First-principles data

HSE06 run on sinoite (disilicon dinitride oxide), Ni atom occupying a Si lattice site, charge +1, spin 5/2, about C1 symmetry, nucleus: Ni with 1 O at 1.75 Å and 3 N at 1.85 to 1.89 Å, part of the defect and with the most spin (remark: transition-metal guests' couplings missed their lab check; much of the isotropic part may be the PAW potential's error; the orbital term is left out, and may be large) finished: isotropic component of the nickel-61 hyperfine tensor = 45.5 MHz